With r²SCAN with HSE06 band edges, we obtain for the NiSi–O-terminated diamond (111) interface (remark: this method failed its lab check) an n-SBH of 1.89 eV and a p-SBH of 3.41 eV.
Calculations on the PtPb₄–InAlAs₂ (001) interface with r²SCAN with HSE06 band edges (remark: this method failed its lab check) yield an n-SBH of 0.69 eV and a p-SBH of 0.67 eV.